Simulation summary

[r2SCAN] CaAgCsTe2 (I-4m2): crystal density = 4.734 g/cm^3, average distance from each atom to its closest neighbor = 3.212 angstrom, unit cell dimension a = 4.831 angstrom, c-axis lattice parameter = 16.11 angstrom, mean bond length between the Ca site and its 8 nearest neighbours = 3.203 angstrom
[r2SCAN] PbLi2GeS4 (I-42m): mean atomic volume = 21 Å³/atom
[rMS-RPBEl] ZnAu2Cd (P4/mmm): ΔE_f = -0.2 eV atom⁻¹
[WC] beta-BeO, under uniaxial strain of +2% in the [110] direction, other dimensions fixed: calculated minimum direct energy gap = 7.084 eV [observed: unstrained BeO (P63mc): band gap = 10.4 eV]
[r2SCAN] Al3PAsSb (Cm) (remark: without LO-TO splitting): ω_max(Γ) = 417 cm^-1
[PBEsol] BaSr2CaSe4 (Cmmm), -0.75% biaxial strain in the (010) plane: mean atomic volume = 29 Å³/atom
[r2SCAN] K2TlPO4 (Imm2) (remark: doubtful): conduction-band effective mass = 1.13 m_e
[MACE-MPA-0 (machine-learned potential)] BaTi2N3 (Immm): polycrystalline shear modulus in the Voigt-Reuss-Hill approximation = 64.95 GPa, Hill Young's modulus E_H = 169.8 GPa, ν_VRH = 0.307, polycrystalline longitudinal sound velocity = 6.496 km s⁻¹, polycrystalline shear wave velocity = 3.427 km s⁻¹, θ_D^el = 475.9 K